First-principles data

Formula & Space group & Method & Absorption cross section per particle volume (C$_{abs}$/V) for a small sphere immersed in water, 400 to 700 nm [μm²/μm³] & Absorption cross section per particle volume (C$_{abs}$/V) for a small sphere immersed in water, 700 to 1350 nm [μm²/μm³] \\
\hline
rhombohedral La$_{3}$MgRh$_{8}$ & R3m & r2SCAN & 14 & 3.6 \\
orthorhombic FeCo$_{2}$ & Cmcm & r2SCAN & 15 & 5.6 \\
orthorhombic Sr$_{3}$Pt$_{4}$Al$_{4}$ & Cmcm & r2SCAN & 26 & 5.6 \\
tetragonal PuSb & P4/mmm & r2SCAN+rVV10 & 15 & 4.5 \\
tetragonal Mg$_{5}$NiAg & P4/mmm & r2SCAN & 13 & 3.8 \\
orthorhombic Y$_{3}$Ni$_{3}$Zn & Cmcm & r2SCAN & 17 & 5.5 \\
hexagonal La$_{10}$Ge$_{3}$P$_{3}$ & P-62m & r2SCAN & 16 & 5.9 \\
orthorhombic La$_{4}$IrS$_{3}$ & Cmmm & r2SCAN+rVV10 & 12 & 14 \\
monoclinic Y$_{3}$NiPd$_{2}$ & P2$_{1}$/m & r2SCAN & 21 & 6.1 \\
orthorhombic SrSc$_{4}$S$_{6}$ & Cmcm & r2SCAN & 5.3 & 20 \\
orthorhombic Pt$_{6}$Zn$_{5}$In & Immm & r2SCAN & 21 & 5.9 \\
hexagonal Ti$_{3}$Mn$_{2}$Ga$_{3}$ & P-62m & r2SCAN & 14 & 4.0 \\
Mg2Ni3Zn & P63/mmc & r2SCAN & 21 & 4.1 \\
rhombohedral Y$_{2}$Ru$_{3}$Rh & R-3m & r2SCAN & 11 & 2.4 \\
cubic ZrPtAgIn & F-43m & r2SCAN & 12 & 3.6 \\
ScNiRu & Imma & r2SCAN & 12 & 3.4 \\
tetragonal PtCuAu$_{2}$ & P4mm & r2SCAN & 21 & 4.1 \\
Ti4AuSi4 & C2/m & r2SCAN & 15 & 5.2 \\
tetragonal AcRuPN & P4/nmm & r2SCAN & 8.9 & 9.3 \\
orthorhombic ordered LaSe$_{0.2}$S$_{0.8}$ & Immm & r2SCAN+rVV10 & 46 & 11 \\
orthorhombic Hf$_{2}$Rh$_{5}$Sb & Pbam & r2SCAN & 9.4 & 3.1 \\
hexagonal Sc$_{6}$FeSb$_{2}$ & P-62m & r2SCAN & 17 & 6.3 \\
tetragonal LiPaIr & P4/nmm & r2SCAN & 10 & 5.0 \\
HgSnAs2 & I-42d & r2SCAN+rVV10 & 11 & 3.5 \\